{"compound": "diantimony tritelluride (Sb2Te3)", "system": "Te recoil, tetradymite, CN = 6 (Sb), 140-atom cell, T = 0 K, r2SCAN+rVV10 cell parameters, knock-on direction ≈3° off [0001] and 48° off the line to a bonded neighbour, straight path missing the Sb atom 2.1 Å ahead by 2.4 Å, E_PKA = 10.9 eV, single trajectory", "method": "DFT-r2SCAN", "remark": "not checked against measurements", "potential energy over the perfect crystal's (at the trajectory's highest frame) [eV]": 9.28}
{"compound": "gallium(III) antimonide (GaSb)", "space_group": "F-43m", "system": "Sb recoil, PKA coordinated by 4 Ga, 144-atom supercell, 0 K, recoil direction [0.32 -0.48 1], 26° from the direction to a bonded neighbor, impact parameter 1.2 Å with the Ga atom 2.4 Å ahead, single trajectory, PKA energy 11.9 eV", "method": "RPBE on r²SCAN geometries", "remark": "not checked against measurements", "potential energy over the perfect crystal's (at the trajectory's highest frame) [eV]": 8.28}
{"compound": "GaInAs2", "system": "In recoil, single 9.09 eV PKA trajectory in CuAu-ordered zinc blende, 144-atom cell, T = 0 K, struck atom bonded to 4 As, kicked about 3° off [-1-1-1] and 67° from the nearest bond, line passing 2.1 Å from the As atom 4.3 Å ahead", "method": "r²SCAN molecular dynamics", "remark": "may be off, as a trajectory didn't conserve energy well", "potential energy over the perfect crystal's (at 840.73 fs) [eV]": 5.89}
{"compound": "GaP", "space_group": "F-43m", "system": "recoiling P atom, bonded to 4 Ga, 144-atom cell at 0 K, kicked about 3° off [111], 68° from pointing at a bonded neighbour, on a line that passes 2.0 Å from the Ga atom 4.0 Å ahead, one trajectory after a recoil of 11.9 eV", "method": "r²SCAN molecular dynamics", "potential energy over the perfect crystal's (at 435 fs) [eV]": 8.60, "potential energy over the perfect crystal's (at 651.94 fs) [eV]": 7.19}